## perovskite yttrium scandate, Re_Sc defect, 1-in-8 replacement
r2SCAN results
net spin moment of the cell: 2 μB